- Pnnm Pd2B(110)/P6_3/mmc Tb(0001) stack: r²SCAN+rVV10 work of separation 3.30 J/m², shortest distance across 2.71 Å, contact potential 1.08 eV
- P63/mmc MoTe2(0001) on F-43m BeSe(111)A: r²SCAN+rVV10 work of separation 0.40 J/m², shortest distance across 2.85 Å, interface dipole -0.66 eV
- PbF2(110) (fluorite type)–Sb(0001) interface: r²SCAN+rVV10 (remark: this method failed a lab check: a work of adhesion's change between two substrates) work of separation 0.21 J/m², work of adhesion (at most twice the metal's surface energy) 0.21 J/m²
- R-3m Sb2Te3(0001)/P4_2/mnm SnO2(101) stack: r²SCAN+rVV10 work of separation 0.45 J/m², shortest distance across 2.82 Å, interface dipole -1.07 eV
- B-terminated W2B(001) (CuAl2 type)–Nb(110) interface: r²SCAN+rVV10 (remark: this method failed its lab check) work of separation 5.50 J/m², work of adhesion (at most twice the metal's surface energy) 4.96 J/m², contact angle 0 degrees
- Pm-3n W(100)/Fm-3m PbSe(100) stack: r²SCAN+rVV10 (remark: this method failed a lab check: work of separation) work of separation 2.18 J/m²
- P6_3mc AlN(0001)A/P6_3/mmc Zr2N2S(0001) stack: r²SCAN+rVV10 work of separation 3.23 J/m², shortest distance across 1.86 Å, interface dipole -1.65 eV
- Cmce Bi2TeO6(010)/Cmc2_1 K2Se3(010) stack: r²SCAN+rVV10 work of separation 0.79 J/m², shortest distance across 2.58 Å, interface dipole 1.98 eV